Computed values

Formula	Symmetry	System	Functional	Result
Ga2AlN2P	Cm	mercury substituting for gallium (Hg_Ga) (site 2 of 4), with 12.5% mercury	WC	computed energy separation between the highest filled and lowest empty states 0.000 eV
ordered In0.25Ga0.75Se0.25S0.75	P3m1	arsenic substituting for selenium (As_Se), site fraction 1/4	PBEsol+D3(BJ)	computed energy separation between the highest filled and lowest empty states 0.000 eV
CsSbO3	Pm-3m	-	MS2	computed energy separation between the highest filled and lowest empty states 0.000 eV
ordered W0.5Mo0.5Se1.5Te0.5	P3m1	neutral selenium-on-tungsten antisite defect (Se_W) (next to 6 Se), calculated in a cell of 36 atoms	LDA	computed energy separation between the highest filled and lowest empty states 0.000 eV
PbFI	-	bismuth substituting for lead (Bi_Pb) in a sheet, +1.5% in-plane biaxial strain, 1 in 8 substituted	HSE06	computed energy separation between the highest filled and lowest empty states 1.722 eV; total spin moment per cell 1 Bohr magnetons; maximum atom-resolved spin moment 0.612 Bohr magnetons
MgZn5O6	Cm	iron substituting for zinc (Fe_Zn) (site 3 of 5), with 20% iron	PBE0	computed energy separation between the highest filled and lowest empty states 1.226 eV; total spin moment per cell 4 Bohr magnetons; maximum atom-resolved spin moment 3.293 Bohr magnetons
PdF2-type MgF2	-	copper substituting for magnesium (Cu_Mg), with 25% copper	HSE06	computed energy separation between the highest filled and lowest empty states 4.809 eV; total spin moment per cell 1 Bohr magnetons; maximum atom-resolved spin moment 0.844 Bohr magnetons
ordered MoS0.25Se0.75Te	P3m1	bromine substituting for tellurium (Br_Te) (site 4 of 4), site fraction 1/12	LDA	computed energy separation between the highest filled and lowest empty states 0.000 eV